Relaxed structures from a DFT study of interstitial Li in Al7BN8 (Cm)

They can include metastable forms and reference structures, such as a clean host or a free molecule. Learned potentials proposed many of the starting structures, and made any amorphous part.

A periodic cell (Al42B6LiN48, charge -3), relaxed in DD-RSH-CAM with forces of up to 0.19 eV/Å left:
97
Lattice="9.7657 0 0.0055 4.8829 -9.1373 0.0027 -0.0177 0 -10.5579" pbc="T T T"
Al 9.956 -3.043 -10.55
Al 9.838 -9.103 -10.525
Al 4.955 -6.123 -10.528
Al 9.734 -6.056 -10.506
N 12.851 -6.063 -10.484
Al 4.787 -3.044 -10.527
N 3.086 -0.022 -10.488
Al 9.734 -0.031 -10.506
N 5.402 -4.594 -9.675
N 5.403 -1.495 -9.675
N 5.458 -7.652 -9.605
Al 7.345 -7.646 -9.612
N 10.341 -7.573 -9.603
Al 12.228 -7.576 -9.61
N 10.407 -4.574 -9.614
Al 2.547 -4.447 -9.552
Al 7.295 -4.391 -9.63
Al 7.295 -1.698 -9.629
Al 2.549 -1.638 -9.551
N 10.409 -1.512 -9.614
B 6.986 -3.046 -7.97
Al 4.801 -4.559 -7.903
Al 4.802 -1.529 -7.903
N 7.895 -7.672 -7.761
Al 4.922 -7.578 -7.827
Al 9.805 -7.646 -7.825
N 12.778 -7.549 -7.758
Al 9.895 -4.582 -7.84
N 7.966 -4.487 -7.824
N 7.968 -1.594 -7.827
Al 9.896 -1.503 -7.841
N 2.94 -4.918 -7.667
N 2.94 -1.165 -7.666
Al 2.53 -3.042 -7.168
N 5.669 -3.044 -7.096
N 5.678 -9.074 -6.964
B 7.332 -9.043 -6.955
B 12.215 -6.179 -6.953
N 10.559 -6.15 -6.961
N 5.524 -6.046 -6.995
Al 7.367 -6.039 -6.961
N 5.524 -0.04 -6.995
Al 7.368 -0.045 -6.961
N 10.36 -3.042 -6.89
Li 8.249 -3.038 -6.553
N 7.893 -9.064 -5.347
Al 9.781 -9.135 -5.267
N 12.776 -6.157 -5.347
Al 4.898 -6.088 -5.269
N 3.163 -3.043 -5.334
Al 5.065 -3.044 -5.301
Al 5.015 -9.12 -5.225
N 8.014 -6.069 -5.211
Al 9.898 -6.104 -5.223
N 8.013 -0.017 -5.211
Al 9.934 -3.044 -5.048
N 8.118 -3.042 -4.74
Al 2.575 -4.561 -4.407
N 5.521 -4.583 -4.351
Al 2.575 -1.525 -4.406
N 5.521 -1.503 -4.351
Al 12.273 -7.656 -4.308
N 5.507 -7.574 -4.321
Al 7.39 -7.566 -4.31
N 10.39 -7.649 -4.318
N 10.487 -4.619 -4.3
N 10.486 -1.468 -4.3
Al 7.408 -4.62 -4.229
Al 7.407 -1.465 -4.229
Al 4.978 -4.554 -2.561
Al 9.847 -4.598 -2.553
N 3.077 -4.46 -2.573
N 3.077 -1.625 -2.572
Al 4.978 -1.534 -2.561
Al 9.847 -1.489 -2.553
N 12.817 -7.715 -2.47
Al 4.964 -7.622 -2.541
Al 9.847 -7.602 -2.538
N 7.934 -7.506 -2.471
N 7.924 -4.788 -2.43
N 7.923 -1.298 -2.429
B 2.487 -3.043 -1.803
N 10.599 -3.043 -1.79
N 5.552 -9.132 -1.672
N 10.587 -9.125 -1.709
N 5.705 -6.099 -1.711
N 10.434 -6.091 -1.669
Al 12.277 -6.057 -1.659
N 5.578 -3.043 -1.701
Al 7.423 -3.043 -1.732
Al 2.511 -0.028 -1.663
B 7.363 -6.087 -1.64
B 7.362 -0.001 -1.639
N 2.952 -3.043 -0.354
N 7.848 -6.084 -0.08
N 8.13 -3.044 -0.088
N 7.847 -0.001 -0.081

A periodic cell (Al42B6LiN48, atomic moments summing to 0.5 μB), relaxed in r2SCAN with forces of up to 0.10 eV/Å left:
97
Lattice="9.7657 0 0.0055 4.8829 -9.1373 0.0027 -0.0177 0 -10.5579" pbc="T T T"
Al 4.998 -6.097 -10.547
N 8.012 -3.027 -10.54
N 10.494 -1.49 -9.762
N 5.477 -7.652 -9.653
N 10.384 -7.587 -9.65
Al 12.264 -7.576 -9.668
Al 2.473 -4.595 -9.683
N 10.352 -4.594 -9.658
Al 2.573 -1.501 -9.705
Al 7.407 -1.45 -9.749
Al 7.368 -7.656 -9.644
N 5.477 -4.55 -9.633
Al 7.354 -4.525 -9.646
N 5.52 -1.552 -9.65
N 8.201 -1.045 -8.162
Al 10.019 -1.332 -8.008
Al 4.91 -7.609 -7.883
Al 9.846 -7.637 -7.871
Al 4.859 -4.63 -7.879
Al 9.847 -4.576 -7.877
Al 4.996 -1.549 -7.863
N 7.94 -7.751 -7.798
N 12.767 -7.353 -7.806
N 2.962 -4.654 -7.826
N 7.899 -4.509 -7.781
N 3.061 -1.417 -7.83
Li 8.304 -2.624 -7.277
N 10.312 -2.96 -7.06
N 5.787 -9.066 -7.007
B 7.368 -9.081 -6.99
Al 12.284 -9.01 -7.044
N 5.498 -6.118 -7.015
N 10.562 -6.083 -7.021
B 12.197 -6.065 -7.034
N 5.627 -3.152 -6.969
Al 2.439 -3.015 -7.014
N 5.56 -0.019 -7.011
Al 7.341 -6.139 -6.946
B 6.99 -3.801 -6.588
N 12.728 -6.084 -5.412
N 7.85 -3.116 -5.383
N 3.002 -0.01 -5.402
Al 4.855 -6.105 -5.292
Al 9.889 -6.115 -5.263
Al 9.776 -3.061 -5.27
N 3.058 -3.049 -5.277
Al 0.128 -0.003 -5.289
Al 4.893 -0.012 -5.294
N 8.015 -0.015 -5.305
N 8.027 -6.146 -5.236
Al 4.917 -3.077 -5.224
N 10.392 -7.657 -4.372
Al 12.265 -7.652 -4.401
N 5.499 -7.598 -4.379
Al 7.38 -7.614 -4.355
Al 7.333 -4.667 -4.361
Al 2.481 -4.553 -4.375
N 10.372 -4.561 -4.374
Al 2.482 -1.55 -4.376
N 10.368 -1.551 -4.381
N 5.484 -1.526 -4.385
Al 7.362 -1.51 -4.406
N 5.445 -4.617 -4.338
N 12.809 -7.725 -2.574
Al 4.959 -7.624 -2.606
Al 9.84 -7.609 -2.598
Al 4.944 -4.565 -2.566
Al 9.829 -4.591 -2.594
Al 4.967 -1.539 -2.596
Al 9.839 -1.514 -2.601
N 7.928 -1.41 -2.573
N 7.927 -7.495 -2.521
N 7.914 -4.719 -2.519
N 3.031 -4.441 -2.536
N 3.048 -1.653 -2.542
N 5.554 -9.135 -1.758
N 10.591 -9.136 -1.767
B 12.232 -9.102 -1.767
N 10.59 -3.055 -1.764
N 5.704 -6.099 -1.739
B 7.337 -6.096 -1.72
N 10.425 -6.098 -1.729
Al 12.265 -6.096 -1.728
B 2.464 -3.059 -1.75
N 5.556 -3.049 -1.727
Al 7.396 -3.049 -1.728
Al 2.51 -0.005 -1.72
N 12.754 -9.086 -0.257
N 3.016 -3.064 -0.161
N 7.859 -6.09 -0.113
N 8.059 -9.12 -0.002
Al 9.926 -9.133 0.003
Al 9.759 -6.1 -0.015
N 12.906 -6.082 -0.003
Al 4.91 -3.052 -0.011
Al 9.914 -3.038 -0.005
Al 0.006 0 -0.049
